Simulation summary

Task: estimate the AM05 result for ordered Ta0.5Nb0.5PtPd4 (No. 12).
Answer: density of states within about 0.4 eV of the Fermi level 0.674 states/eV per atom

Task: estimate the HSE06 result for Mg5OSe4 (No. 119).
Answer: lowest optical phonon at the zone centre (negative if imaginary) 50.31 cm⁻¹